Task: estimate the DFT (PBEsol) result for YbNi₂P₂ (I4/mmm, No. 139).
Answer: relative temperature coefficient of the electron-phonon resistivity, d(ln ρ)/dT, at 300 K 0.38 % per K

Q: What does DFT (PBEsol) give for LaCu₂Ge₂ (I4/mmm, No. 139)?
A: The relative temperature coefficient of the electron-phonon resistivity, d(ln ρ)/dT, at 300 K is 0.35 % per K.

Q: What does DFT (PBEsol) give for YbRh2Ge2 (I4/mmm)?
A: The relative temperature coefficient of the electron-phonon resistivity, d(ln ρ)/dT, at 300 K is 0.36 % per K.

Q: What does DFT (PBEsol) give for Zr₂ReIn (P4/mmm, No. 123)?
A: The relative temperature coefficient of the electron-phonon resistivity, d(ln ρ)/dT, at 300 K is 0.36 % per K.

Q: What does DFT (PBEsol) give for PdBe₅ (F4̄3m, No. 216)?
A: The relative temperature coefficient of the electron-phonon resistivity, d(ln ρ)/dT, at 300 K is 0.48 % per K.

Task: estimate the DFT (PBEsol) result for YAlC (Cmcm, No. 63).
Answer: relative temperature coefficient of the electron-phonon resistivity, d(ln ρ)/dT, at 300 K 0.46 % per K

Q: What does DFT (PBEsol) give for TaSiAs (P4/nmm)?
A: The relative temperature coefficient of the electron-phonon resistivity, d(ln ρ)/dT, at 300 K is 0.38 % per K.